DFT results

Compound; System; Method; Cl 3p share of the orbital emptied by vertical ionization [%]; C 2p share of the orbital emptied by vertical ionization [%]; C 2s share of the orbital emptied by vertical ionization [%]; Root-mean-square radius of the orbital emptied by vertical ionization [Å]
gaseous CCl2; name: dichloromethylene; ωB97M-V//ωB97X-D3(BJ); 36; 36; 24; 1.6